Computed values

Q: What does LAK on r2SCAN geometries give for a Zn atom (bonded to 5 O at 1.94 to 2.24 Å) in amorphous InGaZnO4 (defect-free, quenched sample 6) (remark: such values missed their lab check; a learned potential made the glass)?
A: The quadrupole coupling C_Q of ⁶⁷Zn is -20.0 MHz.